Formula & Case & Functional & Remark & Result \\
\hline
Σ3 asymmetric tilt GB in fcc Ir, (771) plane of one grain facing (113) of the other, tilt axis [1$\bar{1}$0] & - & r²SCAN & not checked against measurements & work of separation 5.18 J m⁻² \\
Σ77 (645)[11-2] symmetric tilt grain boundary in fcc Rh & - & RPBE & not checked against measurements & work of separation 2.86 J m⁻² \\
asymmetric Σ3 (110)//(114) tilt boundary about [1$\bar{1}$0] in BCC Mo & - & RPBE & not checked against measurements & work of separation 4.02 J m⁻² \\
Σ97 (940)[001] symmetric tilt grain boundary in fcc Cu & - & GGA-PBEsol & not checked against measurements & work of separation 2.93 J m⁻² \\
Σ67 (337)[1-10] symmetric tilt grain boundary in diamond-cubic Si & - & HSE & not checked against measurements; a lower structure may exist; may depend on the cell's size & work of separation 2.58 J m⁻² \\
Σ59 (7-13)[11-2] symmetric tilt grain boundary in rock-salt MgO & - & HSE & not checked against measurements & work of separation 1.62 J m⁻² \\
the (10-15)[1-210] symmetric tilt grain boundary in hcp Ru & - & r²SCAN & not checked against measurements & work of separation 4.60 J m⁻² \\
bcc tungsten (110) junction containing 3.5 sulfur atoms per square nanometre at the interface & sequence from the lowest layer up, close-packed atomic rows parallel to each other & GGA-PBEsol & the same calculation in r2SCAN missed its lab check; an idealized interface & work of separation for the easiest cleavage plane 4.96 J m⁻² \\
the Σ3 (111)[1-10] symmetric tilt grain boundary in CsCl-type IrAl & - & r²SCAN & not checked against measurements & work of separation 3.53 J m⁻² \\
the Σ29 (730)[001] symmetric tilt grain boundary in bcc Nb & - & r²SCAN & not checked against measurements; may depend on the cell's size & work of separation 3.57 J m⁻² \\